Calculated properties

Formula  Case  Method  Remark  Result
InGaZnO4 in a low-density amorphous state at 5.24 g/cm³  In atom (bonded to 5 O; to 4 O without the defect; 3.65 Å from the defect) at an O vacancy holding one H (charge -1; as H on metal; the missing O was bonded to 1 In, 1 Ga and 1 Zn; nearest metals Zn at 1.6 Å, Ga at 2.1 Å, In at 2.7 Å, In at 3.6 Å and In at 3.7 Å)  r2SCAN  not checked against measurements; a learned potential made the glass; metals trap two of the electrons, and in HSE06 such forms are almost never as stable as charge +1; includes a lasting rearrangement of the glass; without the cell's charged background, about 0.2 eV higher per unit of positive charge; with the core hole its sign may differ  ΔEB(In 1s, initial state) with respect to the pristine-film In average 0.36 eV; defect-induced initial-state shift in the In 1s binding energy of the same atom -0.43 eV
reaction Ru(dmpd)2* → Ru(CH3C(CH)CHC(CH2)CH3)(dmpd)* + H* on Ru(0001)  dmpd: 2,4-dimethylpentadienyl  rev-vdW-DF2  this method puts whole depositions too far uphill  ΔE_rxn (species adsorbed separately) -3.37 eV
h-BN-like Al0.75Sc0.25N with 16.7% Gd substitution on the cation sublattice, layers constrained to be planar  fully relaxed, single Al28Sc12Gd8N48 SQS  PBEsol  not checked against measurements  energy difference from the wurtzite phase, E − E_wurtzite 102.7 meV per formula unit
α-cristobalite SiO2(101) with 4.9 single silanols per nm²  band of the O-H stretch of hydrogen-bonded OH bonded to Si (one mode per cell) at the reacting site after the step O-H* + RuCp2 → O-Ru(C5H5)* + CpH, 1.6 nm² cell  r2SCAN+rVV10  such values missed their lab check in r2SCAN+rVV10; the product may have lower forms; rough for a hydrogen-bonded group  Morse-corrected vibrational frequency 3308 1/cm